Computed values

At the AM05 level, Nb₄VCrC₂N₄ (Cm) shows an average DOS within approximately ±0.4 eV of the Fermi level of 0.385 states/eV per atom and a ΔE_mix vs. Amm2 Nb₂VCN₂ and Amm2 Nb₂CrCN₂ of -7.724 meV per atom.